RPBE ΔSCF on r2SCAN+rVV10 geometries predicts that a surface Pt atom (bonded to 9 Pt, and to Si of the adsorbate; 0.2 Å above the adsorbate-free surface's top heavy atom) beside the adsorbed product of the step SiH2Cl2 → SiH2Cl* + Cl* on clean Pt(111) (adsorbed at an areal density of 0.94/nm²) (remark: its lab check passed, but had no case like this; the program warned about the relaxation's electronic state; the product may have lower forms) has a Pt 4f7/2 core-level binding energy (CLBE, Fermi-level reference, aligned to one measured peak) of 71.64 eV and a Pt 4f7/2 core-level shift with respect to the substrate line of 0.58 eV.